Computed values

crystal  space group  case  theory  result  measured
V$_2$CP MAX phase(10$\bar{1}$2) slab  P6$_3$/mmc  -  r2SCAN  surface formation energy 2.16 J m⁻²  -
Te$_2$SeO$_7$(010) slab  Pmn2$_1$  -  r2SCAN  IP 8.38 eV  -
AlTi$_3$O(010) slab  Cmcm  -  r2SCAN  work function φ 3.59 eV  -
cubic scandium oxide  Ia$\bar{3}$  -  r2SCAN  magnetic moment 0.00 μ_B/atom  -
zinc-blende CuCl  F-43m  -  r2SCAN+rVV10  bulk modulus 61 GPa  bulk modulus 39.3 GPa (sphalerite)
L21 Zn$_2$AuAg  -  -  r2SCAN  crystallographic density D$_x$ 11.65 g/cm3; E$_{hull}$ (compound itself excluded from the hull) -4 meV per atom; energy of cohesion 2.45 eV per atom; N(E$_F$) 0.23 per eV per atom  -
Pr3CoO6  Cmc21  -  r2SCAN+U  crystallographic density D$_x$ 6.24 g/cm3; E$_{hull}$ (compound itself excluded from the hull) 13 meV per atom  -
Zr$_4$N$_3$  C2/m  compare: mixture  PBEsol  GGA-PBEsol atomic volume 13.54 A^3/atom; PBEsol formation energy -1.718 eV per atom  -